1. Zn2Mg5Ba (Immm, #71): r2SCAN meta-GGA magnitude of the Zn quadrupole coupling constant 2.94 MHz, max. NQR freq. (Zn) 0.878 MHz